{"compound": "SiH2Cl2 adsorbed on amorphous InGaZnO4 with 6.9 OH per nm²", "system": "coverage 0.86 per nm², intact", "method": "r2SCAN+rVV10", "remark": "one small patch, and a learned potential made the glass; the surface is metastable, as it has a lower form; at best metastable, as a reacted form is lower in r2SCAN+rVV10", "shortest adsorbate–surface Si–O distance [Å]": 1.84, "shortest O-H···Cl hydrogen bond length, from surface H to acceptor Cl [Å]": 2.08, "largest Si-Cl bond length change upon adsorption [Å]": 0.275, "largest Si-H bond length change upon adsorption [Å]": -0.003}